{"compound": "scheelite-type SrMoO4", "space_group": "I41/a", "system": "ion: H, by: interstitial, directions: 3", "method": "r2SCAN (on a learned potential's structures, which DFT didn't relax again where its forces were small, with any size correction from that potential's own relaxations)", "hydrogen interstitial migration energy for three-dimensional diffusion [eV]": 0.48}